DFT results

Within HSE06, Mn<sub>5</sub>O<sub>8</sub> (space group #12) (remark: without scattering by spins) is found to have a phonon thermal conductivity along a at 300 K from the BTE with HSE06 force constants of 10.78 W/m-K, a lattice thermal conductivity along the b axis at 300 K from the Boltzmann transport equation with HSE06 of 15.10 W/m-K, a HSE06 lattice thermal conductivity κ<sub>lat</sub> in the c direction at 300 K from the phonon Boltzmann equation of 16.92 W/m-K, a directionally averaged lattice thermal conductivity κ<sub>L</sub> of the isotopically pure crystal at 300 K from the HSE06 phonon BTE of 13.87 W/m-K and a highest principal lattice thermal conductivity at 300 K from the Peierls–Boltzmann equation with the HSE06 hybrid functional of 17.00 W/m-K.

Within r2SCAN, orthorhombic Ca2PrRh (space group Pnma) is found to have a ρ of 4.44 g/cm^3, a decomposition energy ΔE<sub>d</sub> (compound minus competing phases) of 27 meV atom⁻¹ and a DOS(E<sub>F</sub>) of 0.56 per eV per atom.

Within r2SCAN, FeIr<sub>7</sub> (space group #225) is found to have a cell volume per atom of 14.0 Å^3/atom.

Hf<sub>2</sub>TiTe<sub>2</sub> (space group #139) was studied in optB86b-vdW, where its formation energy from the elements equals -0.58 eV atom⁻¹.

monoclinic PaTaO5 (space group C2/c) was studied in r²SCAN+rVV10, where its maximum acousto-optic figure of merit M<sub>2</sub> for longitudinal waves equals 2.99 10⁻¹⁵ s³/kg, its Brillouin figure (n⁷p²/ρv)_max equals 97.0 10⁻⁹ m² s/kg, its pressure coefficient of the mean refractive index equals -0.21 10⁻³ per GPa and its maximum stress-optic coefficient equals 7.51 per TPa.

Within HSE06, stannite Cu2CdSiTe4 (space group I-42m) is found to have a calculated VBM–CBM gap of 1.30 eV.

TbMn<sub>2</sub>Ge<sub>2</sub> (space group #139) was studied in r2SCAN, where its bulk elastic modulus equals 86 GPa.

The (100) surface of Na2S (space group Pnma) was studied in r²SCAN+rVV10, where its ionisation energy equals 3.44 eV.